formula  space group  system  theory  remark  result
Ag1 C2 Rb1  P4/mmm, No. 123  -  optB86b-vdW  -  lowest optical phonon at the zone centre (negative if imaginary) 42.40 cm⁻¹
Al2 Ti3  R-3m, No. 166  -  DFT-PBEsol  -  lowest optical phonon at the zone centre (negative if imaginary) 165.7 cm⁻¹
As1 Ga1 S1 Se3  P1, No. 1  in the unit cell of GaPSSe3  DFT (r2SCAN)  -  static dielectric constant 10
Cr1 Mg1 O4  Cmcm, No. 63  -  DFT (r2SCAN)  without LO-TO splitting  highest zone-center phonon 1016 cm⁻¹